Calculated properties

According to rMS-RPBEl, a neutral B interstitial in Y8Ge3TeSe4 [R-3m] (32-atom cell, from the pure elements) (remark: doubtful: it includes the strain energy of another functional's geometry) has a formation energy of 2.22 eV.
According to LDA, an atomically thin sheet of Sb6S2Se2Te5 [No. 12] (2-layer-thick film) has a calculated band gap of 0.44 eV.
At the HSE06 level, Pt substituting for Cu in wurtzite-stannite Cu2ZnGeS4 [Pmn21] (1 in 8) shows a calculated gap between filled and empty levels of 1.039 eV, a net spin moment of the cell of 1 μB and a largest spin moment on one atom of 0.413 μB.
According to WC, a (111)-oriented surface of RuRb2I6 [No. 225] (6.4 Å slab) has a largest spin moment on one atom of 1.399 μB.